compound  symmetry  theory  remark  result
RbPrCdTe$_{3}$  Cmcm  HSE06  4f levels left out  calculated minimum direct band gap 2.19 eV; calculated SOC-corrected band gap 1.87 eV
U$_{2}$NiSb$_{4}$  P$\bar{4}$m2  r2SCAN+rVV10  -  formation energy from the elements -0.57 eV/atom
Ca$_{2}$LaGa$_{4}$  Immm  r²SCAN  -  formation energy from the elements -0.66 eV/atom
magnesium scandium selenide spinel  -  r2SCAN+rVV10  -  formation energy from the elements -1.83 eV/atom
orthorhombic calcium manganite  -  r2SCAN+U  -  E$_{f}$(V_O) at the surface 1.34 eV
ZrNbCu  P4/nmm  r²SCAN  -  formation energy from the elements -0.08 eV/atom
olivine magnesium orthosilicate  -  r²SCAN  -  depth of the in-gap state of the self-trapped hole 2.14 eV; self-trapping energy E$_{ST}$ of a hole 0.74 eV; depth of the self-trapped hole level on O 2.14 eV
(210)-oriented TbPd2Sn surface  Fm-3m  r²SCAN  -  work function φ 3.63 eV